{"compound": "Ca3Ga4Al2", "space_group": "C2/m", "system": "neutral Al-on-Ca antisite (13-fold site), 27-atom cell", "method": "HISS", "near-Fermi-level density of states (DOS, window half-width ≈ 0.4 eV) [states/eV per atom]": 0.308}
{"compound": "Zr2MoRh", "space_group": "P4/mmm", "system": "Pb substituting for Mo, 1 in 8", "method": "DFT (PBEsol)", "near-Fermi-level density of states (DOS, window half-width ≈ 0.4 eV) [states/eV per atom]": 0.786}
{"compound": "La2Pd6BSn", "space_group": "C2/m, monoclinic", "system": "neutral La antisite on the Pd site, 30-atom cell", "method": "hybrid DFT (HSE06)", "near-Fermi-level density of states (DOS, window half-width ≈ 0.4 eV) [states/eV per atom]": 0.336}
{"compound": "Pt2Ru3La8", "space_group": "P-1, triclinic", "method": "r2SCAN+SOC", "near-Fermi-level density of states (DOS, window half-width ≈ 0.4 eV) [states/eV per atom]": 0.672}
{"compound": "Pt5Ni3Ge7Si", "space_group": "Pm", "system": "Al substituting for Ge (site 7 of 7), 1 in 21", "method": "r2SCAN+rVV10", "near-Fermi-level density of states (DOS, window half-width ≈ 0.4 eV) [states/eV per atom]": 0.281}
{"compound": "Mg15Y", "space_group": "P-6m2", "system": "In substituting for Mg (site 5 of 5), 1 in 30", "method": "DFT-LDA", "near-Fermi-level density of states (DOS, window half-width ≈ 0.4 eV) [states/eV per atom]": 0.496}
{"compound": "Ir", "system": "substitutional Na atom, 1 in 27", "method": "HSE03", "near-Fermi-level density of states (DOS, window half-width ≈ 0.4 eV) [states/eV per atom]": 0.755}
{"compound": "Al5CoSc", "space_group": "P4/mmm, tetragonal", "method": "optB88-vdW", "near-Fermi-level density of states (DOS, window half-width ≈ 0.4 eV) [states/eV per atom]": 0.335}
{"compound": "Sr3NiAl3Ge2", "space_group": "P-62m", "system": "Sn substituting for Al, 11.1% Sn", "method": "DFT-LDA", "near-Fermi-level density of states (DOS, window half-width ≈ 0.4 eV) [states/eV per atom]": 0.434}
{"compound": "La2Ni2GeSi", "space_group": "P4mm", "system": "Ga substituting for Si, 1 in 4", "method": "r2SCAN+rVV10", "near-Fermi-level density of states (DOS, window half-width ≈ 0.4 eV) [states/eV per atom]": 0.730}
{"compound": "NiCo2Ru", "space_group": "P4/mmm, tetragonal", "method": "r2SCAN+rVV10", "near-Fermi-level density of states (DOS, window half-width ≈ 0.4 eV) [states/eV per atom]": 0.867, "spin polarization ratio near the Fermi energy [%]": -29.09, "largest local magnetic moment (spin contribution) [Bohr magnetons]": 2.013}
{"compound": "AuCuO2", "space_group": "I4122, tetragonal", "system": "Au-site Cd, 1 in 8", "method": "hybrid DFT (HSE06)", "remark": "doubtful: a missing or small moment may come from starting with too little spin, or none", "near-Fermi-level density of states (DOS, window half-width ≈ 0.4 eV) [states/eV per atom]": 0.291}
{"compound": "Sc6As2SeS3", "space_group": "C2", "method": "HSE03", "near-Fermi-level density of states (DOS, window half-width ≈ 0.4 eV) [states/eV per atom]": 0.379, "alloy formation enthalpy from the Immm parent compounds Sc3AsSe2 and Sc3AsS2 [meV/atom]": 1.439}
{"compound": "MoNbTa3S10", "space_group": "Cm, monoclinic", "method": "optB88-vdW", "remark": "doubtful: the average over energy may be far from the value at the Fermi level itself, and can even change the other way", "near-Fermi-level density of states (DOS, window half-width ≈ 0.4 eV) [states/eV per atom]": 0.541}
{"compound": "Mo2C", "space_group": "P-31m, trigonal", "system": "Mo-site Cu, 1 in 18", "method": "DFT (PBEsol)", "near-Fermi-level density of states (DOS, window half-width ≈ 0.4 eV) [states/eV per atom]": 0.577}
{"compound": "BiIr2Ca5", "space_group": "Fmmm, orthorhombic", "system": "neutral Ir vacancy, 32-atom cell", "method": "DFT (PBEsol)", "near-Fermi-level density of states (DOS, window half-width ≈ 0.4 eV) [states/eV per atom]": 0.463}